DFT results

Bi diffusion along the coincidence interface of Cu(111) with Ru(0001), matched at 13:12 surface cells, rotated by 16.1°, Ru strained by -2.7% and -2.7% | RPBE (remark: the same calculation in r2SCAN missed its lab check; an idealized interface) | migration barrier of the pair of substitutional Bi and a vacancy on Cu sites (along [-101]): 1.06 eV | migration barrier of the pair of substitutional Bi and a vacancy on Cu sites (along [1-21]): 1.06 eV